formula & symmetry & case & theory & remark & result \\
\hline
stannite CuZn$_2$GaSe$_4$ & I$\bar{4}$2m & gap: HSE06, wavelength: 589, thickness: 500 & r2SCAN with independent particles and HSE06's gap, at long wavelengths & - & static refractive index in the independent-particle approximation 2.62; long-wavelength birefringence in the independent-particle approximation 0.026 \\
orthorhombic Li$_2$La$_2$Si$_3$ (001) surface & Cmcm & - & r2SCAN & - & electron work function 3.62 eV \\
GdCo12B6 & R-3m & - & r2SCAN & - & shear modulus G 120 GPa; modulus of elasticity in tension 303 GPa \\
KNdMnWO6 & P21 & - & harmonic phonons in HSE06 (as a correction to r2SCAN's, with PBEsol+U's Born charges) & - & rms vibrational amplitude of oxygen along a single axis at 298 K with the HSE06 hybrid functional 0.087 angstrom; average O phonon frequency (HSE06) 425 cm-1 \\
triclinic Ga$_2$Ti$_2$O$_7$ & P$\bar{1}$ & - & r2SCAN & - & mean linear thermal expansion coefficient at room temperature within the full quasi-harmonic approximation (r2SCAN) 6.5 ppm/K; percentage of the positive CTE contribution offset by negative-Grüneisen modes at room temperature (r2SCAN) 1 % \\
Pb2Pr4Cl3 & P-3m1 & - & linear response in r2SCAN & - & λ$_{ep}$ 0.52 \\
Ba8AuBi5 & I-4 & (211) surface & r2SCAN+rVV10 & perhaps lowered by a distortion & γ$_{surf}$ 0.60 J m-2 \\
SrLaSi4 & I-4m2 & - & isotropic Eliashberg theory in r2SCAN & - & T$_c$ (isotropic Migdal–Eliashberg) 0.5 K \\
thortveitite-type Cd$_2$V$_2$O$_7$ & - & - & HSE06 & - & magnetic moment per atom 0.00 μB/atom \\
tetragonal Na$_3$CuO$_2$ & P4$_2$/mnm & - & r2SCAN & - & formation energy from the elements -1.26 eV/atom \\
triclinic FeGa$_2$Al$_6$ & P$\bar{1}$ & - & r2SCAN & - & crystallographic density D$_x$ 4.24 g cm⁻³; E$_{hull}$ (compound itself excluded from the hull) 127 meV/atom; cohesive energy per atom 3.52 eV/atom; electronic density of states at the Fermi level N(E$_F$) 0.36 per eV per atom \\
orthorhombic Lu$_2$TiO$_5$ & Cmcm & - & HSE06 & - & calculated band gap 4.80 eV \\
tetragonal In$_2$GeS & I$\bar{4}$2d & - & Boltzmann equation in r2SCAN+rVV10 & - & Wigner coherence term as a fraction of the total lattice thermal conductivity at room temperature (r2SCAN, Boltzmann transport) 1.48 %; lattice thermal conductivity anisotropy ratio κ$_{max}$/κ$_{min}$ at room temperature (BTE, r2SCAN) 1.07; r2SCAN BTE phonon thermal conductivity κ$_{ph}$ in the direction of poorest heat conduction at room temperature 8.00 W/m-K; mean relative spectral width of the phonon modes at room temperature from Boltzmann transport theory at the r²SCAN level 0.88 %; isotropically averaged lattice contribution to the thermal conductivity at room temperature (vdW-corrected r2SCAN) 8.38 W/m-K \\
zircon-type LuVO$_4$ & I4$_1$/amd & - & ensemble Monte Carlo (on r2SCAN's valleys corrected by HSE06) & - & average electron velocity over the first 50 nm at 300 kV/cm 0.547 10⁷ cm/s; electron drift velocity under an applied field of 300 kV/cm 0.55 10⁷ cm/s \\
Sr3SbBr3 & Pm-3m & - & r2SCAN+rVV10 & - & magnetic moment per atom 0.00 μB/atom \\
monoclinic BaAg(SO$_4$)$_2$ & C2/m & - & derived from displacements and Berry phases for the dielectric response (r2SCAN) & - & mean infrared-active phonon frequency 79 cm-1 \\